{"formula": "tetragonal ZnHg4TeSe4", "sg": "I-4m2, tetragonal", "xc": "r2SCAN+rVV10", "density [g/cm³]": 7.60, "energy above competing phases [meV/atom]": 36, "cohesive energy [eV/atom]": 2.11, "states at Fermi level [per eV per atom]": 0.01}